{"formula": "a 4-layer stack of GaS in AbbA CaaC AbbA BaaB stacking", "case": "sites lettered from the bottom, anions in capitals", "xc": "r²SCAN+rVV10", "remark": "not checked against measurements", "VBM relative to the vacuum level above (at 0.03 of the way from Γ to K) [eV]": -5.972, "proportion of the valence-band-edge state localised in layer 1 from the bottom [%]": 14, "proportion of the valence-band-edge state localised in layer 2 from the bottom [%]": 37, "proportion of the valence-band-edge state localised in layer 3 from the bottom [%]": 36, "proportion of the valence-band-edge state localised in layer 4 from the bottom [%]": 13, "CBM at M vs. vacuum (top surface) [eV]": -3.892}